1. HfSiTaOx glass (Hf:Si:Ta = 89:6:5): r2SCAN+rVV10 (remark: a learned potential made the glass) specific heat capacity in the harmonic approximation at 100 K 0.118 J/(g K), specific heat capacity in the harmonic approximation at 150 K 0.175 J/(g K), specific heat capacity in the harmonic approximation at 200 K 0.220 J/(g K), specific heat capacity in the harmonic approximation at 250 K 0.254 J/(g K), specific heat capacity in the harmonic approximation at 300 K 0.279 J/(g K), specific heat capacity in the harmonic approximation at 400 K 0.312 J/(g K)
2. HfMgLaOx glass (Hf:Mg:La = 76:19:5): r2SCAN+rVV10 (remark: a learned potential made the glass) specific heat capacity in the harmonic approximation at 100 K 0.125 J/(g K), specific heat capacity in the harmonic approximation at 150 K 0.187 J/(g K), specific heat capacity in the harmonic approximation at 200 K 0.237 J/(g K), specific heat capacity in the harmonic approximation at 250 K 0.274 J/(g K), specific heat capacity in the harmonic approximation at 300 K 0.301 J/(g K), specific heat capacity in the harmonic approximation at 400 K 0.335 J/(g K)
3. Sn0.59Al0.25Ga0.16Ox glass: r2SCAN+rVV10 (remark: a learned potential made the glass) high-frequency dielectric constant 3.93, static relative permittivity 13.7
4. In–Ge–Se glass (12 at.% In, 23 at.% Ge and 65 at.% Se): r2SCAN+rVV10 (remark: a learned potential made the glass; this method failed its lab check; its conductivities tend to be low) 100 K thermal conductivity by the Allen-Feldman (AF) method 0.140 W m-1 K-1, 150 K thermal conductivity by the Allen-Feldman (AF) method 0.150 W m-1 K-1, 200 K thermal conductivity by the Allen-Feldman (AF) method 0.155 W m-1 K-1, 250 K thermal conductivity by the Allen-Feldman (AF) method 0.157 W m-1 K-1, 400 K thermal conductivity by the Allen-Feldman (AF) method 0.160 W m-1 K-1, 500 K thermal conductivity by the Allen-Feldman (AF) method 0.160 W m-1 K-1
5. Ge–Te–Se glass (9 at.% Ge, 37 at.% Te and 54 at.% Se): r2SCAN with HSE06's shift (remark: a learned potential made the glass; this method failed a lab check: Tauc gap, between like materials) computed band gap energy by the Tauc method 0.904 eV
6. Si0.345B0.405N0.25:H glass (16 at.% H, 2.310 g/cc): r2SCAN with HSE06's shift (remark: a learned potential made the glass; this method failed a lab check: refractive index) refractive index at 633 nm 3.047
7. amorphous Ge18Te66Se16: r2SCAN+rVV10 (remark: a learned potential made the glass; its conductivities tend to be high) minimum thermal conductivity at 300 K (Cahill-Pohl model) 0.22 W m-1 K-1, glass-limit thermal conductivity from Cahill's formula for T ≫ Θ_D 0.23 W m-1 K-1, longitudinal acoustic (LA) sound velocity v_LA 2.10 km/s, transverse sound speed c_T 1.12 km/s
8. La-Al-O-N glass (cation ratio La:Al = 52:48, N/(N+O) = 0.29): r2SCAN+rVV10 (remark: a learned potential made the glass) specific heat capacity in the harmonic approximation at 100 K 0.179 J/(g K), specific heat capacity in the harmonic approximation at 150 K 0.261 J/(g K), specific heat capacity in the harmonic approximation at 200 K 0.326 J/(g K), specific heat capacity in the harmonic approximation at 250 K 0.374 J/(g K), specific heat capacity in the harmonic approximation at 300 K 0.410 J/(g K), specific heat capacity in the harmonic approximation at 400 K 0.458 J/(g K)